Computed values

the reaction IrHCl2* + H* → IrCl2* + H2* on Ir(111)
functional: rev-vdW-DF2
remark: this method puts whole depositions too far uphill; a bond is so stretched that an adsorbate may be little more than its pieces
reaction energy E_rxn, non-interacting separate adsorbates: 1.08 eV

tetragonal (P42/nmc) Hf0.5Zr0.5O2 with S on 3.12% of the anion sites, stress-free, one quasi-random Hf16Zr16O62S2 cell
functional: HSE06
remark: not checked against measurements; the tetragonal cell is distorted, and is tetragonal only on average; the cell is held, and may deform if free
one third of the trace of the optical dielectric tensor: 4.67

monoclinic HfO2 of space group P21/c doped with Y (6.25% of cation sites) and Gd (6.25% of cation sites), compensated by vacancies on 3.12% of O sites, cell and ions relaxed to zero stress, single Hf28Y2Gd2O62 SQS cell
functional: HSE06
εr^S (static, mean): 17.0
minimum principal static dielectric constant (clamped, constant strain): 14.9
intermediate principal static dielectric constant at constant strain: 17.3
largest principal static relative permittivity ε^S: 18.7

removal of one bromine atom from an isolated ScCl2Br molecule to leave ScCl2
functional: ωB97M-V//ωB97X-D3(BJ)
remark: not checked against measurements; unsure, as CCSD(T) disagrees
D_0: 4.34 eV

thermal ALD of Al3Ti on Al-terminated Al3Ti(110) from Ti(C6H6)2, then Al(CH3)3, doses: 10 Pa for 2 s then 100 Pa for 10 s, with 5 s purges
functional: a mean-field microkinetic model on optB88-vdW//rev-vdW-DF2 (worse than guessing on published processes)
remark: this model missed its lab check; the model has no sink for the precursor's carbon, so any that stays limits growth; saturation is unsure, as dense layers rebuild the surface; no growth of Al3Ti, with solid TiC favoured; that may be false, as this functional puts deposition too far uphill; the lack of growth may be false, as a ligand can't leave in the model
net growth per cycle (GPC) of Al at 100 °C: 0.00 atoms/nm²
net growth per cycle (GPC) of Ti at 100 °C: 0.00 atoms/nm²

regular Al–O bond near the a-Al2O3/bixbyite In2O3(001) interface, 0.4 Å into the amorphous Al2O3 from interface 1, total charge 0, reaction: Al-O + H2 → Al-H + H-O
functional: r²SCAN
remark: one path at one site in one model; the bonds that change differ from those named; only H's modes are counted, with one too many at the saddle; not checked against measurements
ΔE_ZPE‡ (forward, H): -0.009 eV
zero-point vibrational energy (ZPVE) correction to the forward barrier height, deuterium case: -0.007 eV
ZPE correction to the reverse activation energy (H): -0.064 eV
zero-point vibrational energy correction to the reverse activation barrier, deuterium isotope: -0.045 eV
zero-point energy contribution to ΔE of reaction, with hydrogen: 0.055 eV
zero-point energy correction to the reaction energy, with deuterium: 0.039 eV

gaseous AlCl2(NHtBu)⁻, doublet, anion of: (tert-butylamido)dichloroaluminium
functional: ωB97X-D3(BJ)
Hirshfeld charge of the aluminum atom: 0.13 e
lowest net atomic charge on Cl from Hirshfeld population analysis: -0.38 e
maximum Cl partial atomic charge (Hirshfeld): -0.37 e
Hirshfeld charge on the tert-butylamido ligand: -0.39 e
net Hirshfeld spin population at the Al site: 0.74
lowest Hirshfeld spin population (Nα − Nβ) on one Cl atom: 0.07

(111)-cut slab of cubic HfO2 (P-43m) with 5 cationic layers and vacuum on both sides, unpassivated, symmetry enforced
functional: r2SCAN+rVV10
remark: not checked against measurements
bulk energy of the parent phase with respect to monoclinic P21/c bulk: 152.1 meV per cation

two-atom system of uncharged C and I in free space, pair energy minus the sum of the isolated-atom energies, lowest state found
functional: scalar-relativistic MP2
remark: not checked against measurements; less sure, as one determinant describes the pair poorly; the basis may hold a barely bound electron too tightly
two-body interaction energy at 0.15 Å separation: 10407.5 eV

interstitial O in amorphous In-Zn oxide (In:Zn = 1:3), at a site where it rests at charge 0 as a peroxide ion, with O bonded to Zn at 1.94 Å, Zn at 2.09 Å, In at 2.42 Å, and O bonded to Zn at 2.01 Å, In at 2.16 Å, Zn at 2.50 Å, Fermi level at the conduction band minimum, against ½O2
functional: HISS
remark: a learned potential made the glass; not checked against measurements, and a related check on crystals missed; one site in one model
defect formation energy, q = 0: 0.79 eV
defect formation energy, q = -2: -0.77 eV

thermal ALD of Ru on Ru(0001) using Ru(tmm)(CO)3 and (CH3)2NNH2, doses: 10 Pa for 2 s then 100 Pa for 10 s, with 5 s purges, tmm: trimethylenemethane
functional: a mean-field microkinetic model on optB88-vdW//rev-vdW-DF2 (worse than guessing on published processes)
remark: this model missed its lab check; the model has no sink for the precursor's carbon, so any that stays limits growth; no growth of Ru, with solid C favoured; that may be false, as this functional puts deposition too far uphill; not yet steady
net growth per cycle (GPC) of Ru at 200 °C: 0.0059 atoms/nm²

isolated W adatom on a freestanding 2H-phase WSe2 monolayer biaxially stretched by 2%
functional: r2SCAN+rVV10
stable charge state at midgap Fermi level: 0.00 e